Computed values

At the PBEsol level, CaSnS3 (space group Cmcm) (on the lattice of SrSnS3) shows a bulk modulus of 46 GPa.

According to r2SCAN, Ag5FCl4 (space group I4/mmm) (-1.2% biaxial strain in the (001) plane) has a mean atomic volume of 21.1 Å³ per atom.

At the HISS level, C15 UAl2 (+3% uniaxial strain along [001]) shows an electronic density of states near the Fermi level (within about 0.2 eV) of 0.274 states/eV per atom, a spin polarization ratio near the Fermi energy of -33.09 % and a maximum local spin moment of 2.524 Bohr magnetons.

According to r2SCAN, Y2WMoSn2C (space group #8) has a theoretical energy band gap of 0.00 eV.

According to GFN1-xTB (tight binding), Sn2SiGe2 (space group R3m) (+2.4% biaxial strain in the (0001) plane) has a mean atomic volume of 28.1 Å³ per atom.

At the PBEsol level, Nb5WCo4 (space group #123) shows a bulk modulus of 228 GPa.

At the r²SCAN+D3(BJ) level, tetradymite-type Bi2Se2Te (+2.4% uniaxial strain along [0001]) shows an electron band mass of 0.15 m0.

At the PBEsol level, Mn2IrRu2PtAl2 (space group #115) (on the lattice of Mn2IrCo2PtAl2) shows a polycrystalline shear wave velocity of 3.255 km/s and a Θ_D (elastic) of 465.1 K.

At the r2SCAN level, Al4InGaP4As2 (space group #8) (+3% uniaxial strain along [001]) shows a longest center-to-vertex distance in the Al coordination polyhedron of 2.510 Å and an average Poisson strain of -0.704 %.

According to SevenNet-l3i5 (machine-learned potential), Zr2Ti2Fe2As3 (space group #44) (remark: doubtful: it relaxed to a cell whose proportions differ from the given one's by over 8%) has a mean atomic volume of 15.8 Å³ per atom.

At the OFR2 level, MgScIr4 (space group #216) (-1% uniaxial strain along [111]) shows a theoretical energy band gap of 0.00 eV.

At the DD-r²SCANH level, K2TiBr4I2 (space group #12) (at 6 GPa) shows a theoretical E_g (direct) of 2.218 eV and a median ħω of optical transitions of 5.556 eV.

At the r2SCAN level, Mn23B6 (space group #225) (at 1.5 GPa) (remark: doubtful) shows a mean atomic volume of 10.2 Å³ per atom.

According to r2SCAN, LiNbRhTl (space group #216) (remark: without LO-TO splitting) has a highest optical phonon frequency at Γ of 391 cm-1.

At the PBEsol level, BaMoSe3 (space group #221) (remark: doubtful) shows a polycrystalline shear wave velocity of 2.095 km/s and a Θ_D (elastic) of 239.9 K.

According to r²SCAN+SOC, CaPt2As (space group #122) (on the lattice of BaPt2As) has an electronic density of states near the Fermi level (within about 0.2 eV) of 0.389 states/eV per atom.

At the rVV10 level, O (space group #139) shows a theoretical energy band gap of 0.00 eV.

At the GFN1-xTB (tight binding) level, TiSnPt2S8 (space group #12) shows a theoretical energy band gap of 0.48 eV.

Experiment gives CdS (wurtzite, P63mc) a hole mass of 0.8 m_e. According to TASK, zinc-blende CdS (space group F-43m) has a hole conductivity effective mass (directional harmonic mean) of 0.438 m0.

According to PET-OMat-S (machine-learned potential), As2InSe4Cl (space group #12) has a wavenumber of the lowest-lying optical phonon at the Brillouin zone centre (negative if imaginary) of -65.83 cm-1.

According to rVV10, C10H12N2 (space group #2) has a wavenumber of the lowest-lying optical phonon at the Brillouin zone centre (negative if imaginary) of 49.73 cm-1.

At the HSE06 level, Heusler NbCo2Al (space group #225) shows a formation energy per atom of -0.56 eV/atom.

At the MACE-MPA-0 (machine-learned potential) level, SrCaSn2O6 (space group #123) shows a Hill-averaged shear modulus G_H of 82.60 GPa, a VRH Young's modulus of 208.4 GPa, an elastic stiffness constant C11 of 279.7 GPa, an elastic stiffness constant C12 of 79.65 GPa, an elastic stiffness constant C13 of 77.46 GPa and an elastic stiffness constant C33 of 282.8 GPa.

At the r²SCAN+rVV10 level, Sn3HfSSe7 (space group #8) (+0.5% uniaxial strain along [010]) shows a lattice parameter a of 25.50 Å, a b lattice parameter of 3.802 Å, a lattice constant c of 6.607 Å, a density of 5.976 g cm⁻³, an average nearest-neighbour interatomic distance of 2.667 Å and a shortest Sn–neighbor distance in the first coordination shell of 2.679 Å.